Computed values

formula; space group; functional; result
Sr₂YbTaO₆; P2₁/c, No. 14; r2SCAN meta-GGA; "5d orbital population per Yb atom (occupied states) 1.3; normalized first moment of the occupied Yb 5d projected density of states about the VBM -2.95 eV; 4f orbital population per Yb atom (occupied states) 13; normalized first moment of the occupied Yb 4f projected density of states about the VBM -1.21 eV; 5d orbital population per Ta atom (occupied states) 2.3; normalized first moment of the occupied Ta 5d projected density of states about the VBM -3.85 eV"
ScAlSe₃; Ama2, No. 40; r2SCAN+rVV10; "3d orbital population per Sc atom (occupied states) 1.6; 3p orbital population per Al atom (occupied states) 1.7; 4p orbital population per Se atom (occupied states) 4.7; normalized first moment of the occupied Se 4p projected density of states about the VBM -2.14 eV"
Y₂Sc₄Au₃C₃; C2/c, No. 15; r2SCAN meta-GGA; "4d orbital population per Y atom (occupied states) 2.0; 3d orbital population per Sc atom (occupied states) 1.8; 5d orbital population per Au atom (occupied states) 9.7; E_F-referenced center of mass of the occupied Au 5d partial DOS -5.06 eV; 2p orbital population per C atom (occupied states) 3.5; E_F-referenced center of mass of the occupied C 2p partial DOS -2.22 eV"
NH₄(H₃PO₄)(H₂PO₄); P2₁/c, No. 14; r2SCAN+rVV10; "2p orbital population per O atom (occupied states) 5.0; normalized first moment of the occupied O 2p projected density of states about the VBM -2.74 eV"
CaAuIn₂; Cmcm, No. 63; r2SCAN meta-GGA; "5d orbital population per Au atom (occupied states) 9.6; E_F-referenced center of mass of the occupied Au 5d partial DOS -5.14 eV; 5s orbital population per In atom (occupied states) 1.3; E_F-referenced center of mass of the occupied In 5s partial DOS -5.78 eV; 5p orbital population per In atom (occupied states) 2.5; E_F-referenced center of mass of the occupied In 5p partial DOS -2.90 eV"
Fr₂CoMnS₄; Fddd, No. 70; r2SCAN+rVV10; "3d orbital population per Co atom (occupied states) 7.3; normalized first moment of the occupied Co 3d projected density of states about the VBM -3.86 eV; 3d orbital population per Mn atom (occupied states) 5.4; normalized first moment of the occupied Mn 3d projected density of states about the VBM -3.11 eV; 3p orbital population per S atom (occupied states) 4.9; normalized first moment of the occupied S 3p projected density of states about the VBM -3.00 eV"
YbPd2Si2; I4/mmm; r2SCAN meta-GGA; "3p orbital population per Si atom (occupied states) 2.9; E_F-referenced center of mass of the occupied Si 3p partial DOS -3.63 eV"
K₂ThBr₂Cl₄; I4/mmm, No. 139; r2SCAN+rVV10; "3p orbital population per K atom (occupied states) 6.0; normalized first moment of the occupied K 3p projected density of states about the VBM -12.17 eV; 6d orbital population per Th atom (occupied states) 2.2; 5f orbital population per Th atom (occupied states) 0.7; normalized first moment of the occupied Th 5f projected density of states about the VBM -0.79 eV; 4p orbital population per Br atom (occupied states) 5.5"
YBiO₄; P2/c, No. 13; r2SCAN meta-GGA; "4d orbital population per Y atom (occupied states) 1.1; normalized first moment of the occupied Y 4d projected density of states about the VBM -2.39 eV; 6s orbital population per Bi atom (occupied states) 1.0; normalized first moment of the occupied Bi 6s projected density of states about the VBM -8.50 eV; 6p orbital population per Bi atom (occupied states) 1.1; normalized first moment of the occupied Bi 6p projected density of states about the VBM -3.79 eV"
Sc₃RuPd₂Ga₃; P-62m, No. 189; r2SCAN meta-GGA; "3d orbital population per Sc atom (occupied states) 1.8; E_F-referenced center of mass of the occupied Sc 3d partial DOS -2.19 eV; 4d orbital population per Ru atom (occupied states) 7.5; E_F-referenced center of mass of the occupied Ru 4d partial DOS -2.17 eV; 4d orbital population per Pd atom (occupied states) 9.2; E_F-referenced center of mass of the occupied Pd 4d partial DOS -3.70 eV"
Na₂RuNbO₆; P2₁/c, No. 14; r2SCAN meta-GGA; "4d orbital population per Ru atom (occupied states) 5.5; E_F-referenced center of mass of the occupied Ru 4d partial DOS -4.56 eV; 4d orbital population per Nb atom (occupied states) 2.6; E_F-referenced center of mass of the occupied Nb 4d partial DOS -4.51 eV; 2p orbital population per O atom (occupied states) 4.9; E_F-referenced center of mass of the occupied O 2p partial DOS -3.23 eV"
TaMoGaC; P-3m1, No. 164; r2SCAN meta-GGA; "5d orbital population per Ta atom (occupied states) 3.9; E_F-referenced center of mass of the occupied Ta 5d partial DOS -3.78 eV; 4d orbital population per Mo atom (occupied states) 5.2; E_F-referenced center of mass of the occupied Mo 4d partial DOS -3.54 eV; 4s orbital population per Ga atom (occupied states) 1.1; E_F-referenced center of mass of the occupied Ga 4s partial DOS -6.95 eV"
Ni₂GaSi₃; C222₁, No. 20; r2SCAN meta-GGA; "3p orbital population per Si atom (occupied states) 2.8; E_F-referenced center of mass of the occupied Si 3p partial DOS -4.80 eV"
IrSn3S; C2/c; r2SCAN meta-GGA; "3p orbital population per S atom (occupied states) 4.6; normalized first moment of the occupied S 3p projected density of states about the VBM -3.74 eV"
Tl2MnAs2S5; Cmce; r2SCAN meta-GGA; "6s orbital population per Tl atom (occupied states) 1.9; normalized first moment of the occupied Tl 6s projected density of states about the VBM -4.69 eV; 6p orbital population per Tl atom (occupied states) 1.0; 3d orbital population per Mn atom (occupied states) 5.3; normalized first moment of the occupied Mn 3d projected density of states about the VBM -2.66 eV; 4s orbital population per As atom (occupied states) 1.7"
La₂NiGe₂; C2/m, No. 12; r2SCAN meta-GGA; "4s orbital population per Ge atom (occupied states) 1.4; E_F-referenced center of mass of the occupied Ge 4s partial DOS -8.34 eV; 4p orbital population per Ge atom (occupied states) 2.9; E_F-referenced center of mass of the occupied Ge 4p partial DOS -2.31 eV"
BaBiF₇; P2₁/c, No. 14; r2SCAN meta-GGA; "5p orbital population per Ba atom (occupied states) 6.0; normalized first moment of the occupied Ba 5p projected density of states about the VBM -8.39 eV; 6s orbital population per Bi atom (occupied states) 1.0; normalized first moment of the occupied Bi 6s projected density of states about the VBM -7.97 eV; 6p orbital population per Bi atom (occupied states) 0.8; normalized first moment of the occupied Bi 6p projected density of states about the VBM -3.58 eV"
La2PdAu3In4; P-4m2; r2SCAN meta-GGA; "5d orbital population per La atom (occupied states) 2.0; E_F-referenced center of mass of the occupied La 5d partial DOS -2.12 eV; 4f orbital population per La atom (occupied states) 0.1; E_F-referenced center of mass of the occupied La 4f partial DOS -1.56 eV; 4d orbital population per Pd atom (occupied states) 9.4; E_F-referenced center of mass of the occupied Pd 4d partial DOS -2.83 eV"
anti-Th3P4-type La₄Sb₃; -; r2SCAN+rVV10; "5p orbital population per Sb atom (occupied states) 3.6; E_F-referenced center of mass of the occupied Sb 5p partial DOS -2.55 eV"
ordered Sr₂.₅Ca₀.₅Sb₂; C2/m, No. 12; r2SCAN+rVV10; "5s orbital population per Sb atom (occupied states) 1.8; normalized first moment of the occupied Sb 5s projected density of states about the VBM -8.96 eV; 5p orbital population per Sb atom (occupied states) 4.9; normalized first moment of the occupied Sb 5p projected density of states about the VBM -2.11 eV"
SrInMoF6; P-31c; r2SCAN+U; "2p orbital population per F atom (occupied states) 5.7; normalized first moment of the occupied F 2p projected density of states about the VBM -4.63 eV"
SbAs₃Te₆; P2₁/m, No. 11; r2SCAN+rVV10; "5s orbital population per Sb atom (occupied states) 1.9; normalized first moment of the occupied Sb 5s projected density of states about the VBM -8.97 eV; 5p orbital population per Sb atom (occupied states) 2.8; normalized first moment of the occupied Sb 5p projected density of states about the VBM -3.73 eV; 4s orbital population per As atom (occupied states) 1.9; normalized first moment of the occupied As 4s projected density of states about the VBM -10.68 eV"
Tl₄PbBr₆; R-3c, No. 167; r2SCAN+rVV10; "4p orbital population per Br atom (occupied states) 5.4; normalized first moment of the occupied Br 4p projected density of states about the VBM -1.76 eV"
Gd₂CuGa₃; P3m1, No. 156; r2SCAN meta-GGA; "5d orbital population per Gd atom (occupied states) 2.2; E_F-referenced center of mass of the occupied Gd 5d partial DOS -2.48 eV; 4f orbital population per Gd atom (occupied states) 7.0; E_F-referenced center of mass of the occupied Gd 4f partial DOS -5.41 eV; 3d orbital population per Cu atom (occupied states) 9.7; E_F-referenced center of mass of the occupied Cu 3d partial DOS -3.20 eV"
K₂SrCdBiSb; Pmc2₁, No. 26; r2SCAN+rVV10; "6p orbital population per Bi atom (occupied states) 4.8; normalized first moment of the occupied Bi 6p projected density of states about the VBM -1.35 eV; 5s orbital population per Sb atom (occupied states) 1.8; normalized first moment of the occupied Sb 5s projected density of states about the VBM -8.50 eV; 5p orbital population per Sb atom (occupied states) 4.7; normalized first moment of the occupied Sb 5p projected density of states about the VBM -1.44 eV"
KAmS₂; R-3m, No. 166; r2SCAN+rVV10; "3p orbital population per K atom (occupied states) 6.0; E_F-referenced center of mass of the occupied K 3p partial DOS -13.88 eV; 6d orbital population per Am atom (occupied states) 2.0; 5f orbital population per Am atom (occupied states) 6.4; E_F-referenced center of mass of the occupied Am 5f partial DOS -0.93 eV; 3p orbital population per S atom (occupied states) 4.7"
Ga₂Al₂Sb₂O₉; Pbam, No. 55; r2SCAN meta-GGA; "4s orbital population per Ga atom (occupied states) 0.5; normalized first moment of the occupied Ga 4s projected density of states about the VBM -6.29 eV; 4p orbital population per Ga atom (occupied states) 0.8; normalized first moment of the occupied Ga 4p projected density of states about the VBM -3.94 eV; 3p orbital population per Al atom (occupied states) 0.7; normalized first moment of the occupied Al 3p projected density of states about the VBM -4.28 eV"
MgScVO4; C2/m; r2SCAN+U; "3d orbital population per Sc atom (occupied states) 1.2; normalized first moment of the occupied Sc 3d projected density of states about the VBM -4.36 eV; 3d orbital population per V atom (occupied states) 3.1; normalized first moment of the occupied V 3d projected density of states about the VBM -2.25 eV; 2p orbital population per O atom (occupied states) 5.1; normalized first moment of the occupied O 2p projected density of states about the VBM -3.95 eV"
La₃Zn₄Sn₂; C2/m, No. 12; r2SCAN meta-GGA; "5s orbital population per Sn atom (occupied states) 1.4; E_F-referenced center of mass of the occupied Sn 5s partial DOS -7.32 eV; 5p orbital population per Sn atom (occupied states) 3.4; E_F-referenced center of mass of the occupied Sn 5p partial DOS -1.88 eV"
CaYPd2In4; Amm2; r2SCAN meta-GGA; "5p orbital population per In atom (occupied states) 2.3; E_F-referenced center of mass of the occupied In 5p partial DOS -2.71 eV"
NiPtHfO₆; P4₂nm, No. 102; r2SCAN+U; "3d orbital population per Ni atom (occupied states) 8.1; normalized first moment of the occupied Ni 3d projected density of states about the VBM -2.95 eV; 5d orbital population per Pt atom (occupied states) 7.2; normalized first moment of the occupied Pt 5d projected density of states about the VBM -4.95 eV; 5d orbital population per Hf atom (occupied states) 1.6; normalized first moment of the occupied Hf 5d projected density of states about the VBM -3.82 eV"
TiRhSi; Pnma, No. 62; r2SCAN meta-GGA; "3d orbital population per Ti atom (occupied states) 2.9; E_F-referenced center of mass of the occupied Ti 3d partial DOS -1.90 eV; 4d orbital population per Rh atom (occupied states) 8.3; E_F-referenced center of mass of the occupied Rh 4d partial DOS -3.45 eV; 3p orbital population per Si atom (occupied states) 3.0; E_F-referenced center of mass of the occupied Si 3p partial DOS -3.77 eV"